Task: estimate the DFT-r2SCAN result for ZnPt3Ni2 [P4/mmm].
Answer: Ni–Pt nearest-neighbor distance 2.61 Å and Pt–Zn nearest-neighbor distance 2.67 Å